First-principles data

[r²SCAN] W3TeSe5, two-dimensional (2D) nanosheet (remark: doubtful: the cell and its end members may not have kept one structure): mixing energy relative to isostructural WTe2 and WSe2 sheets = 8.561 meV/atom